DFT results

r2SCAN meta-GGA predicts that a Zn atom (bonded to 4 O; 3.67 Å from the defect) at interstitial H (charge -1; as H on metal; nearest metals Ga at 1.7 Å, Zn at 1.9 Å, Ga at 2.4 Å, Ga at 2.6 Å and Ga at 3.2 Å) in amorphous InGaZnO₄ quenched at 3 K/ps (remark: such values missed their lab check; a learned potential made the glass; usually not the lowest form at this charge) has a QCC C_Q for Zn-67 of 24.5 MHz and an EFG tensor asymmetry of 0.72. r2SCAN meta-GGA predicts that sulfur on the oxygen site (SO) in α-quartz silicon dioxide (spin-polarized, total moment 1 μB at charge state +1 and 0 μB at charge state 0) (remark: such energies were too low in their lab check) has a vertical luminescence energy for conduction-band electron capture, initial defect charge +1 of 4.79 eV and a Franck-Condon photoionization energy for hole release from charge +1 of 1.81 eV. ωB97M-V//ωB97X-D3(BJ) gives the gas-phase dissociation HfCl3(OiPr)⁺ → HfCl2(OiPr) + Cl⁺ (remark: not checked against measurements) a dissociation energy at 0 K of 8.19 eV. DLPNO-CCSD(T)/CBS//B3LYP-D4 plus ωB97M-V/SMD solvation with no outer waters gives the solution-phase exchange [SbF₄(OH)₂]⁻ + HF ⇄ [SbF₅(OH)]⁻ + H₂O (solvent: water) (remark: not checked against measurements, and ωB97M-V/SMD's mean absolute error on binding constants is 8.1 log units) a log_10 K (25 °C) of 4.5. HSE06 hybrid DFT predicts that vanadium on the lanthanum site in hexagonal lanthana (space group P-3m1) (remark: a charge may not be stable; this method missed its lab check) has a q_min (lowest stable charge state) of -3 e. r2SCAN+rVV10 gives wurtzite-type GaN with lithium substituted on 8.33% and phosphorus on 8.33% of the cation sites (cell and ions relaxed to zero stress, single Ga₄₀Li₄P₄N₄₈ SQS cell) (remark: not checked against measurements; functionals disagree widely) an electromechanical coupling coefficient k_t² of 0.6 %. r2SCAN meta-GGA predicts that a Zn atom (bonded to 4 O; 3.82 Å from the defect) at an O vacancy holding two H (charge +2; as one H on metal and a hydroxyl; the missing O was bonded to 3 In; nearest metals In at 2.0 Å, In at 2.3 Å, In at 2.6 Å, In at 2.9 Å and In at 3.3 Å) in amorphous indium gallium zinc oxide with an atomic ratio of In:Ga:Zn = 5:1:6 (remark: such values missed their lab check; a learned potential made the glass) has a QCC C_Q for Zn-67 of 16.5 MHz and an EFG tensor asymmetry of 0.88. RPBE//rev-vdW-DF2 gives NH2 adsorbed on Ru(0001) precovered with 1.9 chd per nm² (1.59 nm² cell, chd: 1,3-cyclohexadiene) (remark: the same calculation in rev-vdW-DF2 missed its lab check on clean surfaces; the clean surface's cell may differ in width) an adsorption energy difference from the bare surface (positive if weaker) of 0.18 eV. PBE0-D3(BJ)/SMD//B3LYP-D4 predicts that the aqueous GeCl(OH)₂-OGeH₃ + F⁻ reaction (Ge–O cleavage, GeO₂ cluster model) (1 M etchant, 3 more waters treated explicitly, associative channel) (remark: this method missed its lab check; the change with temperature is unreliable) has a log10(k_Eyring/s⁻¹) per bond at 80 °C with 1 mol/L etchant of 2.4. transition-state theory on ωB97M-V//r2SCAN+rVV10 predicts that the reaction C3H9Si* + H2O → C3H10OSi + H* at a full inhibitor layer of chlorotrimethylsilane (bound by SiMe3Cl + H* → SiC3H9* + HCl; 2.5 per nm²) on amorphous HfO2 with 6.7 OH per nm² (1.19 nm² cell, gas at 10 Pa) (remark: r2SCAN+rVV10 missed its lab check on layers' densities and losses; one patch of a glass that a learned potential made; with estimated vibrations) has a log10(r_net / s⁻¹) per site at 150 °C, competing reactions neglected of -13.7, a log10(r_net / s⁻¹) per site at 250 °C, competing reactions neglected of -11.0, a log10(r_net / s⁻¹) per site at 350 °C, competing reactions neglected of -9.2 and a log10(r_net / s⁻¹) per site at 450 °C, competing reactions neglected of -7.8. PBE0-D3(BJ)/SMD//B3LYP-D4 predicts that the aqueous cleavage of the Ge-Ge bond of Ge(GeH3)F2-GeH3 (a cluster model of germanium) by F⁻ (3 further explicit waters, etchant at 1 mol/L, associative path) (remark: this method missed its lab check) has a ΔG(TS4) vs. separated reactants (H transfer, 25 °C) of 116.4 kJ mol⁻¹ and a Gibbs free energy of the product complex relative to the separated reactants at 25 °C of 8.1 kJ mol⁻¹. vdW-DF2 predicts that the CHF₃/cubic TaN(100) adsorption system (bare surface, distorted) (adsorbed without dissociation, 0.65/nm²) (remark: the thin slab distorts; the surface is metastable, as it has a lower form) has a length of the shortest adsorbate-to-surface F-Ta bond of 2.62 Å. r2SCAN-D4//ωB97X-D3(BJ) predicts that the gas-phase electron–CH₂ClI collision process yielding the CH₂I⁺ fragment ion, a neutral Cl atom and 2 free electrons has a reaction threshold energy from thermochemistry at 0 K of 11.73 eV. RPBE + transition-state theory with r2SCAN vibrations gives a vacant Zr site on the Si/Zr-terminated (001) facet of ZrSi (structure type CrB) (ideal truncation of the bulk crystal) (remark: the same calculation in r2SCAN missed its lab check on pure metals' adatoms; a lower path may exist; uses lower magnetic states in which it wasn't relaxed; this ideal face wouldn't be stable in equilibrium) a decimal logarithm of the defect diffusivity in cm²/s for surface migration across [100] at 300 °C of -32.5, a decimal logarithm of the thickness-weighted surface mass diffusivity δD in cm³/s at 100 °C, across [100], in the stoichiometric crystal of -64.8, a decimal logarithm of the thickness-weighted surface mass diffusivity δD in cm³/s at 300 °C, across [100], in the stoichiometric crystal of -45.0 and a decimal logarithm of the thickness-weighted surface mass diffusivity δD in cm³/s at 400 °C, across [100], in the stoichiometric crystal of -39.5. RPBE//rev-vdW-DF2 predicts that atomic Cl adsorbed on Si-terminated C49-TiSi2(021) (axes a < c < b) (remark: the same calculation in rev-vdW-DF2 missed its lab check) has a chemisorption or physisorption energy (negative if bound) of -3.24 eV and a reaction energy of formation from gaseous HCl and gaseous H₂ of -1.04 eV. ωB97M-V//r2SCAN+rVV10 gives the reaction [C6H6N]* + Ru(tmm)(CO)3 → [C6H6N]Ru(tmm)(CO)2* + CO (Ru(tmm)(CO)3 = tricarbonyl(trimethylenemethane)ruthenium) at a full inhibitor layer of aniline (bound by aniline + OH* → C6H6N* + H2O; 2.3 per nm²), less one molecule per cell, on hydroxylated (-111) surface of monoclinic ZrO₂, with 4.5 bridging OH groups per nm² (1.33 nm² supercell) (remark: not checked against measurements) a ΔE_rxn (separated reactants → adsorbed products) of 0.25 eV. a collision-limit estimate on ωB97M-V//PBE0-D3(BJ) gives the gas-phase reaction Ta(CF3)F4 → TaF4 + CF3 (remark: not checked against measurements) an upper bound on log10(k∞/s⁻¹) at 200 °C of -9.6, an upper bound on log10(k∞/s⁻¹) at 300 °C of -4.6 and an upper bound on log10(k∞/s⁻¹) at 400 °C of -1.2. scalar-relativistic LDA gives the isolated neutral N–P diatomic system (most stable electronic state found, E = 0 for the dissociated atoms) (remark: not checked against measurements) an interaction energy ΔE_int at 0.35 Å of 747.0 eV, an interaction energy ΔE_int at 0.4 Å of 527.3 eV, an interaction energy ΔE_int at 0.45 Å of 382.4 eV, an interaction energy ΔE_int at 0.5 Å of 284.7 eV, an interaction energy ΔE_int at 0.6 Å of 169.6 eV and an interaction energy ΔE_int at 0.7 Å of 108.0 eV. r2SCAN+rVV10 on rescaled r2SCAN geometries gives argon trapped by the nitrogen vacancy in TiN (titanium mononitride) (space group Fm-3m) (Ar adjacent to 6 Ti and 12 N, E_f(vacancy) included, reference states: Ar gas for the solute, pure N for the removed atom) (remark: not checked against measurements) a solution energy without ZPE correction of 11.27 eV and a ZPE-corrected solution energy (ZPE from r2SCAN) of 11.32 eV. harmonic transition-state theory on RPBE//rev-vdW-DF2 predicts that the reaction Al(CH3)3* → Al(CH3)2* + CH3* on Al-terminated θ-CuAl2(001) precovered with 15.7 Al per nm² (surface cell area 1.46 nm²) (remark: the surface itself rearranges) has a log10 of the reverse reaction rate per site in s⁻¹ at unit coverages and 300 °C of 6.0 and a log10 of the probability of reaction per surface impingement from the gas at 300 °C of -4.9. r2SCAN+rVV10 with HSE06 band edges gives Si on S's site in wurtzite CdS (space group P63mc) a transition level ε(-/0) measured from the VBM of 1.51 eV and a transition level ε(-/0) measured down from the CBM of 0.72 eV. r2SCAN meta-GGA gives Hf₀.₅Zr₀.₅O₂:Ca (3.12 cat%) in the monoclinic P21/c phase with compensating V_O on 1.56% of sites (on a (001) polar-phase template at +2% epitaxial strain, in its own energetically favored orientation, one Zr₁₆Hf₁₅CaO₆₃ quasirandom configuration) (remark: not checked against measurements) an εr^S (static, mean) of 18.7, a static relative permittivity perpendicular to the film, strain fixed, long and twofold axes in-plane of 20.9, a mean electronic dielectric constant of 4.63, a lowest principal low-frequency permittivity at constant strain, electronic plus ionic of 15.8, an intermediate principal component of the static permittivity tensor (clamped) of 19.2 and a highest principal static relative permittivity at constant strain of 21.0. r2SCAN meta-GGA predicts that a Ga atom (bonded to 4 O; 2.29 Å from the defect) at interstitial H (charge -1; as a hydroxyl; nearest metals Ga at 2.3 Å, Zn at 2.4 Å, Zn at 2.7 Å, Zn at 2.8 Å and In at 3.0 Å) in amorphous indium gallium zinc oxide with an atomic ratio of In:Ga:Zn = 1:3:6 (remark: not checked against measurements; a learned potential made the glass; metals trap two of the electrons, and in HSE06 such forms are almost never as stable as charge +1; without the cell's charged background, about 0.2 eV higher per unit of positive charge; with the core hole its sign may differ) has a Ga 1s binding energy shift in the initial-state approximation, relative to the Ga mean in the pristine film of 0.34 eV and a defect-induced initial-state shift in the Ga 1s binding energy of the same atom of 0.72 eV. r2SCAN+rVV10 gives tetragonal (P42/nmc) HfO2 with Si on 6.25% of the cation sites (stress-free, one quasi-random Hf30Si2O64 cell) (remark: the tetragonal cell is distorted, and is tetragonal only on average) a crystal density of 10.160 g/cm^3. r2SCAN + T-matrix and Boltzmann transport predicts that zirconium on the gallium site (ZrGa) in zinc blende gallium(III) arsenide (space group F-43m) (charge state +1, free-carrier scattering neglected) (remark: this method missed its lab check on dopants that give free carriers; the defect's scattering is probably a little low) has a κL at 300 K with 1 × 10¹⁷ defects/cm³ of 42.5 W/mK, a 300 K lattice thermal conductivity at a defect density of 1E18 cm-3 of 42.0 W/mK, a phonon contribution to the thermal conductivity at 300 K with 1 × 10¹⁹ defects per cm³ of 38.0 W/mK, a lattice thermal conductivity at 300 K for a defect concentration of 1 × 10²⁰ cm⁻³ of 24.1 W/mK and a κ_lat(300 K) at a defect concentration of 1×10²¹ cm⁻³ of 9.78 W/mK. r2SCAN on HSE06 geometries gives La on Hf's site in HfZrO4 (space group Pc) (polar orthorhombic phase, Hf and Zr in alternate (001) planes, charge +2, spin 3/2, about C1 symmetry, nucleus: Hf with 7 O at 2.01 to 2.20 Å, 2.19 Å from the atom with the most spin) (remark: a lower, rearranged state exists; the defect's images may have set the spin's place) a Voronoi atomic spin population ρ of -0.021 electrons. PBEsol at r2SCAN's lattice predicts that the complex formed by a hydrogen interstitial and an oxygen interstitial (Hᵢ–Oᵢ) in beta-gallium(III) oxide (space group C2/m) (charge +1, at a 3-fold site of O, C1 symmetry, local vibrational mode: the 2nd highest of 4, a bend or wag of H across its bond to O) has a harmonic vibrational frequency (80-site supercell, single k-point) of 1300 cm-1. LC-ωPBE-D3(BJ)/SMD//B3LYP-D4 with no outer waters and a literature proton hydration energy predicts that the aqueous half-reaction [Cu(HS)(H2O)4]⁺ + e⁻ ⇌ [Cu(HS)(H2O)] + 3 H2O (ligand, in any protonation state: sulfide) (remark: the same calculation in ωB97M-V/SMD missed its lab check; the method's mean absolute error on like measurements is 0.44 V) has an E° vs SHE of 0.94 V. r2SCAN+rVV10//rev-vdW-DF2 gives SiH(ads) on NiSi(111) with Ni/Si termination (remark: the same calculation in rev-vdW-DF2 missed its lab check) a reaction energy of formation from gaseous SiH₄ and gaseous H₂ of -1.21 eV. optB88-vdW//rev-vdW-DF2 gives breakdown of CH₃OH already adsorbed on molybdenum (321) into CH₃* and OH* (remark: not checked against measurements) a ΔrE for separately adsorbed species of -2.31 eV. HSE06 hybrid DFT predicts that a boron interstitial (Bᵢ) in wurtzite gallium(III) nitride (in the lowest-lying minimum on its diffusion path) (remark: a rival form or path lies close; not checked against measurements) has an Ω_rel for q = +3 with EF at the valence-band maximum of 13.1 Å3 and an Ω_rel for q = +3 with EF at the conduction-band minimum of 31.4 Å3. PBE0-D3(BJ) predicts that the gas-phase reaction AsH2(OSiMe3) → AsH + SiMe3(OH) (remark: not checked against measurements) has a ΔH_rxn at 298 K of 132.7 kJ mol⁻¹ and a reaction entropy at a temperature of 298 K and a pressure of 1 bar of 147 J/(mol K).